{"formula": "cubic As3Sc4Se", "sg": "Pm-3m, no. 221", "case": "Cl-on-Se substitution, 1 out of 4", "xc": "r²SCAN", "a [Å]": 5.468, "mean dopant-site bond length (CN = 6) [Å]": 2.800, "volumetric strain based on volume per atom [%]": -0.337}
{"formula": "HfW2RuO8", "sg": "Cmm2", "case": "(010) surface, 3.4 Å film", "xc": "PBEsol", "surface energy γ [J/m^2]": 1.09}